DFT results

transition-state theory on optB88-vdW//r²SCAN+rVV10 run on a-SiO2 with an OH site density of 4.1 sites/nm², reaction O-[C5H15N2Si]* + MoO2Cl2 → O-MoOCl2(O[C5H15N2Si])* at a full inhibitor layer of tris(dimethylamino)(methyl)silane (bound by SiMe(NMe2)3 + H* → SiC5H15N2* + C2H7N; 1.4 per nm²), less one molecule per cell,, in-plane cell area 1.45 nm², pressure of the gas 10 Pa (remark: not checked against measurements; one patch of a glass that a learned potential made; the product can fall back, so it assumes a further step that takes 1 s; the slab has a lower form; with estimated vibrations) finished: log10 of net reaction events per site per second at 250 °C, disregarding competing reactions = -13.6, log10 of net reaction events per site per second at 400 °C, disregarding competing reactions = -12.9, log10 of net reaction events per site per second at 550 °C, disregarding competing reactions = -13.2
r²SCAN+rVV10 run on H-covered GaP(001)-2×2, reaction H* → H(g) (desorption of a radical) at a surface P atom, one H on each dimer, 1.18 nm² cell finished: length of the P-H bond before it breaks = 1.41 Å